First-principles data

- SmCo2P2 (space group I4/mmm), +1.6% uniaxial strain along [001], other dimensions held: PBEsol+DMFT (remark: 4f levels left out) theoretical electronic band gap 0.00 eV
- orthorhombic YGaO3 (space group Imma, #74): GGA-PBEsol average electron effective mass 0.45 m0
- orthorhombic HfMnCoPt (space group Pmmm, #47): GGA-PBEsol longest Mn bond length in the first coordination shell 2.798 angstrom
- β-plumbous oxide (space group Pbcm, #57), +2% strain along [010], no Poisson relaxation: AK13 median optical excitation energy 6.125 eV
- tetragonal CaOsCoC2 (space group I-4m2, #119): HSE B0 138 GPa
- tetragonal Mn2RuGa (space group P4/mmm, #123), under 2 GPa: TM net spin moment 0.00 μB/atom [measured: Mn2RuGa (C1b, F-43m): saturation moment per atom 0.1 μB (cubic film)]
- tetragonal Ti3Ru4 (space group I4/mmm, #139), using the Ti3Cu4 cell parameters: LAK density of states N(E) averaged over approximately EF ± 0.2 eV 0.795 states/eV per atom
- trigonal NiSn4 (space group P3_121, #152): PBEsol+DMFT maximum dynamically screened moment of a d shell in the paramagnetic state 0.048 μB, maximum equal-time d-shell moment 0.970 μB, mass enhancement factor 1.091